- KP (P212121): r²SCAN+rVV10 and r²SCAN dimensionless Fröhlich coupling strength for electrons 1.81, e⁻ polaron binding energy 36 meV, electron polaron effective mass 0.91 mₑ, Fröhlich electron-phonon coupling parameter for holes 2.58, stabilisation energy of the hole polaron 52 meV, polaronic hole mass 2.2 mₑ
- Sn(SeO3)2 (Pa-3): r²SCAN dimensionless Fröhlich coupling strength for electrons 1.51, e⁻ polaron binding energy 101 meV, electron polaron effective mass 0.57 mₑ, effective LO phonon energy ħω_LO 66 meV
- brannerite-type MgV2O6 (C2/m): r²SCAN dimensionless Fröhlich coupling strength for electrons 3.38, e⁻ polaron binding energy 275 meV, Fröhlich electron-phonon coupling parameter for holes 2.88, stabilisation energy of the hole polaron 242 meV, polaronic hole mass 4.3 mₑ, effective LO phonon energy ħω_LO 80 meV
- KZn2(HPO4)(PO4) (P-1): r²SCAN dimensionless Fröhlich coupling strength for electrons 3.11, e⁻ polaron binding energy 167 meV, electron polaron effective mass 1.0 mₑ, Fröhlich electron-phonon coupling parameter for holes 12.7, effective LO phonon energy ħω_LO 51 meV
- BaBeSiO4 (Cm): r²SCAN dimensionless Fröhlich coupling strength for electrons 3.03, e⁻ polaron binding energy 168 meV, electron polaron effective mass 0.97 mₑ, Fröhlich electron-phonon coupling parameter for holes 6.43, effective LO phonon energy ħω_LO 53 meV
- MgGe(PO4)2 (C2/m): r²SCAN dimensionless Fröhlich coupling strength for electrons 2.37, e⁻ polaron binding energy 189 meV, electron polaron effective mass 0.96 mₑ, effective LO phonon energy ħω_LO 77 meV
- La2SiO4(CO3) (P-1): r²SCAN dimensionless Fröhlich coupling strength for electrons 12.0, Fröhlich electron-phonon coupling parameter for holes 5.94, effective LO phonon energy ħω_LO 56 meV
- PbGe4O9 (C2): r²SCAN dimensionless Fröhlich coupling strength for electrons 6.38, effective LO phonon energy ħω_LO 51 meV